Calculated properties

| Compound | Space group | Functional | Remark | top zone-centre optical mode [cm^-1] |
|---|---|---|---|---|
| monoclinic BaZrGe2O7 | C2 | r²SCAN | without LO-TO splitting | 864 |